IrPt2Ti (P4/mmm), neutral missing Ir atom (V_Ir), cell size N_atoms = 32; PBEsol; density of states within about 0.4 eV of the Fermi level: 0.483 states/eV per atom
CMo2N3Nb2(110) slab (P2/m), film thickness 7.6 Å; r²SCAN; work function: 3.70 eV
gallium(II) sulfide (R-3m), Ge-for-Ga substitution (Ge_Ga), 1 out of 14; LDA (remark: doubtful: the moment doesn't fit the electron count, so bands are partly filled on this k-mesh); net spin moment of the cell: 0.697 μB; largest spin moment on one atom: 0.084 μB
Zr8Au (I4/mmm), (001) surface, 6.3 Å film; HSE06 (remark: doubtful); density of states within about 0.2 eV of the Fermi level: 0.970 states/eV per atom
YPt2In (P21/m), (010) surface, 10.9 Å film; HSE06; calculated band gap: 0.00 eV
Sr2InSbO6 (C2/m), N substituting for O (3-fold site), 1 in 18; r²SCAN; substitution energy: 5.13 eV
YbAu2Si2 (I4/mmm), (100) surface, 4.3 Å film; PBEsol; surface energy: 1.16 J/m²
N2ScTa(11-20) slab (P6_3/mmc), film thickness 4.6 Å; MACE-MPA-0 (machine-learned potential); surface energy: 2.41 J/m²